MgV2TeO7 (P-1, triclinic) by r²SCAN => modulus of rigidity (G) 41 GPa, elastic modulus 105 GPa
FeCo2 (I4/mmm, tetragonal) by r²SCAN => modulus of rigidity (G) 120 GPa, elastic modulus 300 GPa
AcGaO3 (Pm-3m) by r²SCAN => modulus of rigidity (G) 113 GPa, elastic modulus 283 GPa
orthorhombic lanthanum scandate (Pnma, orthorhombic) by r²SCAN => modulus of rigidity (G) 86 GPa, elastic modulus 221 GPa